LaPd5Ag2 in I4/mmm / PBEsol (remark: without LO-TO splitting) / highest zone-center phonon: 185 cm-1